Calculated properties

We ran r2SCAN on r2SCAN+rVV10 geometries on an unsupported (101) nanosheet comprising 6 cationic layers of t-ZrO$_2$ (P42/nmc) ((hkl) on the 3.6 × 3.6 × 5.2 Å cell, no adsorbates, 1 Ce replacing Zr per 45 Å² in-plane cell, dopants in the outermost cation plane) (remark: not checked against measurements) and found that its solution energy (taking up fluorite CeO2 and giving off monoclinic ZrO2) is -0.651 eV per Ce and its change on doping in the vacuum-level step (face near the dopants minus far face) is -0.35 eV.
When an unsupported (101) nanosheet comprising 6 cationic layers of t-Hf$_{0.5}$Zr$_{0.5}$O$_2$ (P42/nmc) (indexed on a 3.6 × 3.6 × 5.2 Å cell, Hf and Zr in alternate planes, bare, doped with 1 Ce for Hf per 45 Å² cell, dopants in the second cation layer) is calculated with LDA on r2SCAN+rVV10 geometries (remark: not checked against measurements), the solution energy (taking up fluorite CeO2 and giving off monoclinic HfO2) is 0.267 eV per Ce and the change on doping in the vacuum-level step (face near the dopants minus far face) is -0.04 eV.